DFT results

amorphous SiO₂ with a methylated surface, used as a model of SiOCH, having 2.8 Si-CH₃ and 1.4 OH per square nanometer, reaction O-[C4H12NSi]* + Ta(NMe2)5 → O-Ta(NMe2)4* + [C4H12NSi]NMe2 (Ta(NMe2)5 = pentakis(dimethylamido)tantalum) at a full inhibitor layer of bis(dimethylamino)dimethylsilane (bound by SiMe2(NMe2)2 + H* → SiC4H12N* + C2H7N; 0.7 per nm²), cell footprint 1.45 nm², gas pressure set to 10 Pa by transition-state theory on HSE06-D3(BJ)//r2SCAN+rVV10 (remark: not checked against measurements; a higher saddle may lie on the way; from a constrained structure, not a true saddle; one patch of a glass that a learned potential made; the slab may have a lower form; with estimated vibrations) => log10 of the rate constant from the adsorbed state in s⁻¹ at 250 °C -17.1